Calculated properties

Within r²SCAN+U, Co2P3O10 [P21/m] is found to have a number of 3d electrons per cobalt atom in filled states of 6.9, a band center ε_3d − E_VBM of occupied Co states of -3.77 eV, a number of 3p electrons per phosphorus atom in filled states of 1.1, a band center ε_3p − E_VBM of occupied P states of -6.26 eV, a number of 2p electrons per oxygen atom in filled states of 5.1 and a band center ε_2p − E_VBM of occupied O states of -3.76 eV.
Within r²SCAN, VRh4Ga3 [P4/mmm] is found to have a number of 3d electrons per vanadium atom in filled states of 3.7, an E_F-referenced center of mass of the occupied V 3d partial DOS of -1.80 eV, a number of 4d electrons per rhodium atom in filled states of 8.4, an E_F-referenced center of mass of the occupied Rh 4d partial DOS of -3.22 eV, a number of 4s electrons per gallium atom in filled states of 1.0 and an E_F-referenced center of mass of the occupied Ga 4s partial DOS of -8.06 eV.
Within r²SCAN+rVV10, BaSr2Ir [Cm] is found to have a number of 5p electrons per barium atom in filled states of 6.0, an E_F-referenced center of mass of the occupied Ba 5p partial DOS of -13.71 eV, a number of 5d electrons per iridium atom in filled states of 8.9 and an E_F-referenced center of mass of the occupied Ir 5d partial DOS of -1.61 eV.
KCdAu3(CN)6 [P312] was studied in r²SCAN, where its number of 3p electrons per potassium atom in filled states equals 6.0, its band center ε_3p − E_VBM of occupied K states equals -12.40 eV, its number of 4d electrons per cadmium atom in filled states equals 9.9, its band center ε_4d − E_VBM of occupied Cd states equals -7.05 eV, its number of 5d electrons per gold atom in filled states equals 9.5 and its band center ε_5d − E_VBM of occupied Au states equals -2.69 eV.
SrPtAl2 [Cmcm] was studied in r²SCAN, where its number of 5d electrons per platinum atom in filled states equals 9.1, its E_F-referenced center of mass of the occupied Pt 5d partial DOS equals -4.03 eV, its number of 3p electrons per aluminum atom in filled states equals 2.4 and its E_F-referenced center of mass of the occupied Al 3p partial DOS equals -2.90 eV.
Tl2Mn3F8 [C2/m] was studied in r²SCAN+U, where its number of 2p electrons per fluorine atom in filled states equals 5.7 and its band center ε_2p − E_VBM of occupied F states equals -4.49 eV.
Within r²SCAN, TbAgSn [P63mc] is found to have a number of 5p electrons per tin atom in filled states of 3.3 and an E_F-referenced center of mass of the occupied Sn 5p partial DOS of -2.58 eV.
SrPd2GaAl [P4/nmm] was studied in r²SCAN, where its number of 4d electrons per palladium atom in filled states equals 9.4, its E_F-referenced center of mass of the occupied Pd 4d partial DOS equals -3.49 eV, its number of 4s electrons per gallium atom in filled states equals 1.3, its E_F-referenced center of mass of the occupied Ga 4s partial DOS equals -6.25 eV, its number of 4p electrons per gallium atom in filled states equals 2.2 and its E_F-referenced center of mass of the occupied Ga 4p partial DOS equals -2.72 eV.
Ba4Cu [Cmce] was studied in r²SCAN+rVV10, where its number of 5p electrons per barium atom in filled states equals 6.0, its E_F-referenced center of mass of the occupied Ba 5p partial DOS equals -14.53 eV, its number of 3d electrons per copper atom in filled states equals 9.9 and its E_F-referenced center of mass of the occupied Cu 3d partial DOS equals -2.98 eV.
Within r²SCAN+rVV10, C12H36I4O6S6Zn [R-3] is found to have a number of 3d electrons per zinc atom in filled states of 10, a band center ε_3d − E_VBM of occupied Zn states of -4.55 eV, a number of 1s electrons per hydrogen atom in filled states of 0.6, a band center ε_1s − E_VBM of occupied H states of -5.73 eV, a number of 2p electrons per carbon atom in filled states of 3.4 and a band center ε_2p − E_VBM of occupied C states of -5.60 eV.
Within r²SCAN, Mn3Fe5 [Pmm2] is found to have a number of 3d electrons per manganese atom in filled states of 5.7, an E_F-referenced center of mass of the occupied Mn 3d partial DOS of -2.65 eV, a number of 3d electrons per iron atom in filled states of 6.8 and an E_F-referenced center of mass of the occupied Fe 3d partial DOS of -2.49 eV.
Within r²SCAN+U+rVV10, MoBrCl3 [P-1] is found to have a number of 4d electrons per molybdenum atom in filled states of 4.5, a number of 4p electrons per bromine atom in filled states of 5.2, a band center ε_4p − E_VBM of occupied Br states of -2.51 eV, a number of 3p electrons per chlorine atom in filled states of 5.3 and a band center ε_3p − E_VBM of occupied Cl states of -2.51 eV.
Within r²SCAN, SrRuIrSn2 [P4/nmm] is found to have a number of 5p electrons per tin atom in filled states of 2.7 and an E_F-referenced center of mass of the occupied Sn 5p partial DOS of -3.10 eV.
LaMo6Te8 [R-3] was studied in r²SCAN+rVV10, where its number of 5d electrons per lanthanum atom in filled states equals 1.9, its number of 4f electrons per lanthanum atom in filled states equals 0.2, its E_F-referenced center of mass of the occupied La 4f partial DOS equals -1.93 eV, its number of 4d electrons per molybdenum atom in filled states equals 5.3, its E_F-referenced center of mass of the occupied Mo 4d partial DOS equals -2.43 eV and its number of 5s electrons per tellurium atom in filled states equals 1.7.
Sc2Rh5Te [Pbam] was studied in r²SCAN, where its number of 3d electrons per scandium atom in filled states equals 1.8, its E_F-referenced center of mass of the occupied Sc 3d partial DOS equals -2.63 eV, its number of 4d electrons per rhodium atom in filled states equals 8.4, its E_F-referenced center of mass of the occupied Rh 4d partial DOS equals -2.51 eV, its number of 5s electrons per tellurium atom in filled states equals 1.6 and its E_F-referenced center of mass of the occupied Te 5s partial DOS equals -13.50 eV.
Within r²SCAN, Sr2Pd2ZnAl [Ibam] is found to have a number of 4d electrons per palladium atom in filled states of 9.6, an E_F-referenced center of mass of the occupied Pd 4d partial DOS of -3.25 eV, a number of 3d electrons per zinc atom in filled states of 10, an E_F-referenced center of mass of the occupied Zn 3d partial DOS of -7.35 eV, a number of 3p electrons per aluminum atom in filled states of 2.4 and an E_F-referenced center of mass of the occupied Al 3p partial DOS of -3.08 eV.